In-doped Rh(110) (one substitutional dopant, site 1.2 Å below the surface) by rev-vdW-DF2 (remark: this method missed its lab check on pure metals) => In-on-Rh defect formation energy E_f (chemical potentials: gas-phase InH₃ − 3/2 H₂ for In, elemental solid for Rh) -2.85 eV, solute segregation energy (zero at the corresponding site 5.2 Å deep, negative where this site is more stable) -0.58 eV
Sb in place of one Ru atom in the top plane of the stepped Ru(10-15) surface by rev-vdW-DF2 (remark: this method missed its lab check on pure metals) => Sb-on-Ru defect formation energy E_f (chemical potentials: gas-phase SbH₃ − 3/2 H₂ for Sb, elemental solid for Ru) -4.08 eV, solute segregation energy (zero at the corresponding site 3.9 Å deep, negative where this site is more stable) -3.52 eV
As in place of one Ti atom 4.7 Å below the Si-terminated C54-TiSi2(111) surface, axes a < b < c by BEEF-vdW on rescaled rev-vdW-DF2 geometries (remark: the same calculation in rev-vdW-DF2 missed its lab check on pure metals; the clean surface is partly reconstructed) => As-on-Ti defect formation energy E_f (chemical potentials: gas-phase AsH₃ − 3/2 H₂ for As, elemental solid for Ti) 3.70 eV
Si in place of one Ni atom 1.7 Å below the Ni/Si-terminated NiSi(111) surface, axes b < a < c by r2SCAN+rVV10 on rescaled rev-vdW-DF2 geometries (remark: the same calculation in rev-vdW-DF2 missed its lab check on pure metals; metastable, as the impurity lies lower away from the site) => reaction energy for substituting Si for Ni, consuming solid Si and forming ferromagnetic solid Ni 2.08 eV, solute segregation energy (zero at the corresponding site 4.0 Å deep, negative where this site is more stable) -0.44 eV
stepped Mo(321) with one Mo atom at a depth of 0.7 Å replaced by Sn by RPBE on rescaled rev-vdW-DF2 geometries (remark: the same calculation in rev-vdW-DF2 missed its lab check on pure metals; run without spin, though it may be magnetic) => impurity formation energy E_form for Sn in place of Mo, relative to the elemental solids α-Sn and Mo -1.31 eV, solute segregation energy (zero at the corresponding site 4.0 Å deep, negative where this site is more stable) -2.13 eV
one Zn-for-Si substitution 0.5 Å deep in tetragonal MoSi₂(112) with Si termination by RPBE on rescaled rev-vdW-DF2 geometries (remark: the same calculation in rev-vdW-DF2 missed its lab check on pure metals) => E_f(Zn_Si) with respect to solid Zn and Si 0.21 eV, solute segregation energy (zero at the corresponding site 4.4 Å deep, negative where this site is more stable) -1.03 eV
silver replacing one host atom in the outermost plane of the iridium (111) surface by r2SCAN+rVV10 on rescaled rev-vdW-DF2 geometries (remark: the same calculation in rev-vdW-DF2 missed its lab check on pure metals) => E_f(Ag_Ir) with respect to solid Ag and Ir 0.18 eV, solute segregation energy (zero at the corresponding site 4.4 Å deep, negative where this site is more stable) -1.42 eV
Sc-substituted CoSi₂(111) (Si-terminated, one Si → Sc, site depth 6.1 Å) by rev-vdW-DF2 (remark: this method missed its lab check on pure metals; the thin clean slab is slightly more stable with its upper planes slid) => E_f(Sc_Si) with respect to solid Sc and Si 0.27 eV